Simulation summary

Within GGA-PBEsol, NbZn2Ga (P4/mmm) is found to have a V/N of 14.7 Å3/atom. Within HSE06+D3(BJ), monoclinic W2MoS5Se (Cm) is found to have a V/N of 17.1 Å3/atom. tetragonal Y2PtAg (P4/mmm) was studied in TM, where its V/N equals 22.0 Å3/atom. Within LDA, CsCl-type TiCo ((110) biaxial strain, ε = +2%) (remark: doubtful) is found to have a V/N of 12.4 Å3/atom. SnSiC (P-3m1) (+1.5% uniaxial strain along [1-100]) was studied in HSE, where its V/N equals 17.8 Å3/atom. Within HSE, trigonal LaIn2NC2 (P-3m1) is found to have a V/N of 15.1 Å3/atom. Within r²SCAN, In2PSb (P3m1) is found to have a V/N of 30.3 Å3/atom. Within r²SCAN+SOC, SrPt4Ag (F-43m) is found to have a V/N of 18.5 Å3/atom. trigonal Co4S3OCl4 (P3m1) was studied in r²SCAN+rVV10, where its V/N equals 16.5 Å3/atom. Within GGA-PBEsol, Au3CuAg2 (C2/m) (+1.5% uniaxial strain along [010]) is found to have a V/N of 16.0 Å3/atom. NiCu5 (P-6m2) was studied in vdW-DF-cx, where its V/N equals 11.3 Å3/atom. Within MACE-MPA-0 (machine-learned potential), trigonal PtNiCuAl3 (P3m1) (+2.4% [1-100] uniaxial strain) is found to have a V/N of 13.3 Å3/atom. Within r²SCAN, orthorhombic VW (Cmmm) is found to have a V/N of 14.6 Å3/atom. orthorhombic VMnIrNi (Pmmm) (+2% [100] uniaxial strain) was studied in MACE-MPA-0 (machine-learned potential), where its V/N equals 12.8 Å3/atom. BiAsTe (C2/m) (at 1 GPa) was studied in rVV10, where its V/N equals 32.2 Å3/atom. Ru3Ga (I4/mmm) was studied in LDA, where its V/N equals 13.2 Å3/atom.